IrCo2PdGa4 [R-3m] | GGA-PBEsol (remark: without LO-TO splitting) | highest optical phonon frequency at Γ: 209 1/cm
Ni5Cu7 [Cmmm] | r²SCAN (remark: doubtful; without LO-TO splitting) | highest optical phonon frequency at Γ: 281 1/cm
monoclinic C6H15N3O7 [P21, #4] | r2SCAN+D3(BJ) (remark: without LO-TO splitting) | highest optical phonon frequency at Γ: 3432 1/cm
TaPt6Ga [P4/mmm] | PET-MAD-S 1.6 (machine-learned potential) (remark: without LO-TO splitting) | highest optical phonon frequency at Γ: 173 1/cm
tetragonal Ti2SiGeO8 [I-4m2, #119] | GGA-PBEsol (remark: without LO-TO splitting) | highest optical phonon frequency at Γ: 975 1/cm
orthorhombic Co2Cu4AgPt intermetallic [Pmm2, #25] | MACE-MPA-0 (machine-learned potential) (remark: without LO-TO splitting) | highest optical phonon frequency at Γ: 222 1/cm
Al3N2As [I-4m2], +0.75% biaxial strain in the (001) plane | r²SCAN (remark: without LO-TO splitting) | highest optical phonon frequency at Γ: 637 1/cm
orthorhombic Ni5Cu2 intermetallic [Immm, #71] | EAM (force field) (remark: without LO-TO splitting) | highest optical phonon frequency at Γ: 302 1/cm